Crystal; Space group; Case; Theory; Remark; Result
otherwise Cl-terminated Ge(001)-(2×1); -; reaction SiHCl3(g) → SiCl3* + H* (dissociative adsorption) at the two atoms of one dimer (bare Ge and bare Ge), 2.56 nm² surface cell; r²SCAN+rVV10; -; "new Si-Ge bond length in the product 2.38 angstrom; new H-Ge bond length in the product 1.53 angstrom"
t-ZrO2 (101) slab in vacuum (P42/nmc, 6 cation layers); -; Miller indices w.r.t. a = 3.6, b = 3.6, c = 5.2 Å, 1 by 2 supercell, clean, 1 V_O and 2 La_Zr per 91 Å², subsurface dopants (cation layer 2); PBEsol on r²SCAN+rVV10 geometries; "the same calculation in r2SCAN+rVV10 missed its lab check; the doped film is only metastable with the dopants in the middle"; E_seg(La) relative to mid-slab sites (negative if the segregated site is preferred) -0.646 eV per La
cubic diamond (carbon); -; defect pair of substitutional S and substitutional Be, charge -1, spin 1/2, about Cs symmetry, nucleus: C with 4 C at 1.53 to 1.56 Å, 2.48 Å from the atom with the most spin, mean of 2 alike; r²SCAN on HSE06 geometries; in a test radical the isotropic part was over 25% off the all-electron value; "isotropic HFCC for ¹³C 45.4 MHz; anisotropic ¹³C HFC A_aniso (A∥ = A_iso + 2A_aniso) 0.68 MHz"
copper at the Σ5 (210)[001] symmetric tilt grain boundary in bcc tungsten; -; area per solute atom of 0.90 nm²; r²SCAN; not checked against measurements; free-surface segregation energy, ΔE_seg^FS, relative to substitutional solute in bulk W, for the lowest-energy site on either fracture surface (negative = segregation favored) -2.46 eV
decomposition of Si3H8* to SiH3SiHSiH3* + H* on Co/Si-terminated CoSi(100) preloaded with 1.9 (Cp)/nm²; -; surface cell area 1.56 nm²; optB88-vdW//rev-vdW-DF2; "the same calculation in rev-vdW-DF2 missed its lab check on clean surfaces' barriers; an adsorbate has partly split; an adsorbed state may be short-lived; it may split as it lands"; transition-state energy relative to the adsorbed reactant 0.31 eV
Sn on Si's site near the interface of pseudomorphic Si0.75Ge0.25 on Si(001); -; 2.0 Å into the Si from interface 1, at a site bonded to 4 Si, Fermi level at the VBM of Si0.75Ge0.25, against grey Sn and Si; r²SCAN; "one site in one model; not checked against measurements"; formation energy for a defect charge of 0 0.61 eV
InGaAs2; -; lattice In atom given an initial recoil energy, CuAu-ordered zinc-blende lattice, recoiling atom coordinated by 4 As, 144-atom supercell at 0 K, launched roughly 3° away from [100] (56° from the nearest bonded neighbour), 1.9 Å impact parameter on the As atom 4.5 Å ahead; r²SCAN molecular dynamics; not checked against measurements; "displacement threshold energy Ed for creating a stable defect of any kind 18.0 eV; minimum recoil energy to create a vacancy–interstitial pair of either the recoiling atom or another atom 18.0 eV"
a-HfF4; -; reaction Hf(NMe2)2* + F* + Ga(NMe2)3(g) → Hf(NMe2)3* + GaF(NMe2)2(g) at a top Hf atom (originally bonded to 6 F), 1.39 nm² surface cell; RPBE//r²SCAN+rVV10; "not checked against measurements; a state may be metastable; one site of one small amorphous model"; reaction energy for uptake of the ligand 1.24 eV
the aqueous half-reaction [TiF2(H2O)4]²⁺ + e⁻ ⇌ [TiF2(H2O)4]⁺; -; -; PBE0-D3(BJ)/SMD//B3LYP-D4 with no outer waters and a literature proton hydration energy; "the same calculation in ωB97M-V/SMD missed its lab check; the method's mean absolute error on like measurements is 0.38 V"; E° vs SHE 0.95 V
Ir (iridium); Fm-3m; randomly distributed Cu_Ir substitutional defects, concentration of 12.0 per 100 host sites; PBEsol; -; "root mean square deviation (RMSD) of atomic positions from the lattice sites 0.02 angstrom; ε₁,max over all cells, relative to the perfect crystal at equal volume, ±2 points 0.1 %"
clean Ru(0001); -; ordered monolayer of the carboxylic acid C12H22O2 (R-COOH → RCOO* + ½ H2, R = undec-10-enyl), 3.97 molecules per square nanometre, with 1 in the computational cell; BEEF-vdW on rev-vdW-DF2 geometries; "this kind of calculation missed its lab check; such changes were mostly too negative"; Φ_coated − Φ_uncoated -1.22 eV
α-cristobalite SiO2(101) surface with 4.9 single silanol groups/nm²; -; "reaction O-AlMe(OiPr)* + OH → O-AlMe(OCMe2)* + H2O (hydrogen abstraction by a radical; following O-H* + AlMe2(OiPr) → O-AlMe(OiPr)* + CH4; the grafted Al is bonded to one O and one OH of the surface), 1.63 nm² supercell"; r²SCAN+rVV10; -; "top of the slab's occupied states referenced to vacuum before the step -6.75 eV; position of the initial slab's lowest empty electronic state relative to E_vac -1.47 eV; highest occupied orbital energy E_HOMO of the reacted slab (vacuum level at zero, any gaseous product desorbed) -4.04 eV; energy of the slab's lowest unoccupied state relative to the vacuum level after reaction and removal of any gas-phase product -1.56 eV"
gaseous PtF5I; -; -; PW6B95-D3(BJ)//ωB97X-D3(BJ); "the singlet is spin-contaminated, so the true gap may be twice this; strong spin-orbit coupling is left out"; singlet–triplet gap (ES − ET) 1.6 kJ mol⁻¹
amorphous Ta2O5 with a surface OH density of 4.7 nm⁻²; -; "surface O atom (bonded to 2 H and Ta; donating an H bond to O; 2.0 Å below the adsorbate-free surface's top heavy atom) beside reacted SiH2Cl2 (split into ClH2Si (on O) and Cl (on Ta)), areal coverage of 0.79 per square nanometer"; r²SCAN on r²SCAN+rVV10 geometries; "one small patch, and a learned potential made the glass; the surface is metastable, as it has a lower form; other products may be lower"; "Bader charge on O in the ground state -1.29 e; net Bader charge of the core-ionized oxygen atom, core-hole charge included -0.83 e"
reaction Ru(C6H6)(chd)* → Ru(cyclo[CCHCHCHCHCH])(chd)* + H* on Al-terminated RuAl(100) precovered with 1.9 CH3CH(CH2)CH3 per nm²; -; 1.61 nm² cell, chd: 1,3-cyclohexadiene; rev-vdW-DF2; the barrier may be too low, as DFT didn't follow the whole path; "breaking C-H bond distance at the TS 1.54 angstrom; absolute value of the transition-state imaginary frequency, frozen slab 749 1/cm; total net Bader charge of the adsorbed species in the TS geometry -1.50 e; zero-point energy correction to the forward activation energy -0.11 eV"
RhAl (rhodium aluminide); Pm-3m; tensile loading in the [100] direction, uniaxial stress state; r²SCAN; "not checked against measurements; approximate; only a few wavevectors were tested"; "Cauchy stress at the first lattice instability (soft-phonon type) 27.8 GPa; tensile ε_eng at instability onset 26.5 %"
bixbyite In2O3 exposing an adsorbate-free (111) plane; -; "surface O atom (bonded to Mo of the adsorbate; 3.4 Å above the adsorbate-free surface's top heavy atom) beside reacted MoF6 (split into F5MoO (with O from the slab, on In) and F (on In)), areal coverage of 0.56 per square nanometer"; HSE06 ΔSCF on r²SCAN+rVV10 geometries; "its lab check passed, but had no case like this; other products may be lower; less sure, as electrons probably drifted into a level that the hole pulls down"; "O 1s BE (vs. E_vac of the adsorbate-free surface, one-point calibration to experiment) 537.79 eV; O 1s binding energy shift relative to the substrate peak 2.89 eV"
reconstructed variant of F-bearing amorphous Al2O3; -; one impact of a neutral 35 eV Ar atom, normal incidence, aimed 0.1 Å from the highest Al atom, on a line passing 0.84 Å from an F 1.3 Å above the top and 0.10 Å from an Al at the top, slab at 0 K, depths below the host's highest atom, negative above it; r²SCAN molecular dynamics; "one trajectory, not a mean; a learned potential made the glass"; "kinetic energy of the substrate at t = 1 fs 0.00 eV; kinetic energy of the substrate at t = 6 fs 0.00 eV; kinetic energy of the substrate at t = 11 fs 0.05 eV; kinetic energy of the substrate at t = 16.1 fs 1.78 eV; kinetic energy of the substrate at t = 18.2 fs 4.83 eV; kinetic energy of the substrate at t = 22.9 fs 13.97 eV"
HfZrO4 (hafnium zirconate); Pc; defect pair of a W-for-Hf substitution and a C-for-O substitution, polar orthorhombic phase, Hf and Zr in alternate (001) planes, charge -1, spin 1/2, on the O site with 1 Hf and 2 Zr at a mean 2.11 Å, about C1 symmetry, nucleus: Zr with 7 O at 2.04 to 2.24 Å, 3.41 Å from the atom with the most spin; PBEsol on HSE06 geometries; not checked against measurements; e²qQ/h (⁹¹Zr) -20.0 MHz
reaction Mo((CH3)3CN)2(N(CH3)2)2* → Mo((CH3)3CN)2(CH3NCH2)(N(CH3)2)* + H* on Si-terminated Mo5Si3(110); -; -; RPBE//rev-vdW-DF2; -; transition-state energy relative to the gas-phase reactant 2.60 eV
o-HfO2 (Pca2_1) anion-codoped with N (1.56% of the anion sites) and H (1.56% of the anion sites); -; zero stress, Hf32O62NH supercell, homogeneous switching with the polar and spacer layers exchanging roles; PBEsol; not checked against measurements; "relative energy of the reversed state (initial state = 0, dopants not redistributed) 17.4 meV per formula unit; half the switched polarization along c 54.1 μC/cm2"
the gas-phase dissociative electron attachment e⁻ + BMe3(thf) → BMe2(thf) + CH3⁻; -; thf: tetrahydrofuran; PBE0-D3(BJ)//ωB97X-D3(BJ); not checked against measurements; thermodynamic threshold (T = 0 K) 4.14 eV
polar orthorhombic (Pca21) ZrO2 with La on 6.25% of the cation sites and compensating vacancies on 1.56% of the O sites; -; (001) film at 0% biaxial strain, one quasi-random Zr30La2O63 cell, uniform polarization reversal through the tetragonal structure; PBEsol; not checked against measurements; "polarisation switching barrier 40.5 meV per formula unit; relative energy of the reversed state (initial state = 0, dopants not redistributed) 34.7 meV per formula unit; half the switched polarization along c 45.7 μC/cm2"
the reaction Ni(CH2CHCH2)(Cp)* → Ni(CH2CHCH)(Cp)* + H* on Si-terminated NiSi2(111) precovered with 15.6 Ni per nm²; -; 1.15 nm² cell; harmonic transition-state theory on optB88-vdW//rev-vdW-DF2; "the same calculation in rev-vdW-DF2 missed its lab check on clean surfaces' barriers; may be too fast, as any rise to the separated fragments isn't counted"; "log10 of the forward rate constant in s⁻¹ at 200 °C 1.8; log10 of the forward rate constant in s⁻¹ at 300 °C 3.8; log10 of the forward rate constant in s⁻¹ at 400 °C 5.1; log10 of the reaction probability per incident gas molecule at 300 °C 0.0"
oxidative attack of H2O2 together with HCl on the Si–Si bond of the silicon model cluster SiH(SiH3)(OH)-SiH3 in water; -; 3 extra waters included explicitly, relative to the preassociated etchant at 1 M, multistep oxidation path; PBE0-D3(BJ)/SMD//B3LYP-D4; this method missed its lab check; "Gibbs energy change ΔG for forming the prereaction complex from the separated reactants at 25 °C 11.3 kJ mol⁻¹; ΔG(separated reactants → TS1) for Si-O formation with 2 H transfers at 25 °C 52.9 kJ mol⁻¹; free energy ΔG of the reaction intermediate referenced to infinitely separated reactants (adduct, 25 °C) 43.9 kJ mol⁻¹; Gibbs energy of the second transition state relative to the separated reactants (2 Si-O bonds form, Si-Si breaks, O-O breaks and H transfer, 25 °C) 97.3 kJ/mol; Gibbs free energy change from the separated reactants to the product complex at 25 °C -498.7 kJ mol⁻¹"
Na2Si2O5 (amorphous); -; reaction Si-O + HF → Si-F + H-O of one molecule with one Si-O bond, at one 1.57 Å bond picked for a low transition state, with the attacked Si bonded to 4 O, and the leaving O to 1 Si and 3 Na at angles of 94°, 99° and 127° to the bond, before the molecule comes; r²SCAN+rVV10; a learned potential made the glass; "Bader effective charge of the Si being attacked 3.22 e; Bader charge of the leaving oxygen -1.61 e"
Si0.5Ge0.5(100)-(2×1), with one Cl on each dimer atom; -; etch step (*Ge)2(*GeCl)SiCl + Cl(g) → (*Ge)2SiCl2 + *GeCl• (Cl• breaking the Si-Ge dimer bond, from the Si side), at a site where one Si atom starts bonded to Cl at 2.04, Ge at 2.38, Ge at 2.39, Ge at 2.46 Å, 1.22 nm² cell; r²SCAN+rVV10; "one random arrangement of the alloy; without the halogen atom's spin-orbit coupling"; "ΔZPE of adsorption before reaction 0.01 eV; zero-point contribution to the reaction energy, referenced to the separated reactants and taken to the product 0.03 eV"
3C-gallium monophosphide; -; defect pair of a H interstitial defect and a Cd-for-Ga substitution, charge -1, spin 1/2, about C3v symmetry, nucleus: Ga with 4 P at 2.35 to 2.37 Å and 1 H at 2.57 Å, 2.57 Å from the atom with the most spin, mean of 3 alike; DD-PBE0 on HSE06 geometries; this charge is never the stable one; N↑ − N↓ in the atom's Voronoi cell 0.047 electrons
amorphous In-Ga-Zn oxide (In:Ga:Zn = 1:4:1); -; "Ga atom (bonded to 5 O; 3.29 Å from the defect) at interstitial H (charge -1; as H on metal; nearest metals In at 1.8 Å, In at 3.0 Å, Ga at 3.1 Å, Ga at 3.2 Å and Ga at 3.2 Å)"; LAK on r²SCAN geometries; "such values missed their lab check; a learned potential made the glass; usually not the lowest form at this charge; includes a lasting rearrangement of the glass"; nuclear quadrupole coupling constant C_Q of ⁷¹Ga -9.4 MHz
reaction MoCp2Cl2* → MoCpCl2* + (Cp)* on Mo(110) precovered with 11.4 H per nm²; -; surface cell area 1.75 nm²; rev-vdW-DF2; "this method missed its lab check on clean surfaces' barriers; the clean surface's value is doubtful; the clean surface was searched harder than the layer; DFT didn't follow the whole path; it binds differently on the clean surface"; transition-state energy relative to that on the clean surface, both referenced to the gas phase 2.16 eV
InP (110) surface, no adsorbates; -; "etch step (*P)2(*PBr)InBr → the surface without it + InBr(g) (InBr leaving; once the site has reacted with 1 Br2), 1.47 nm² surface cell"; HSE06-D3(BJ)//r²SCAN+rVV10; not checked against measurements; E_rxn to the isolated products 3.15 eV
reaction of HCl with Ge(OH)F2–OSiH3 (model compound for oxidized SiGe) that cleaves the Ge–O linkage in aqueous solution; -; 3 extra explicit H2O, [preassociated etchant] = 1 M, associative alternative to the lowest-energy path found; PBE0-D3(BJ)/SMD//B3LYP-D4; this method missed its lab check; Gibbs energy of activation at 25 °C taken as the largest increase from the reactants or any preceding minimum 42.6 kJ mol⁻¹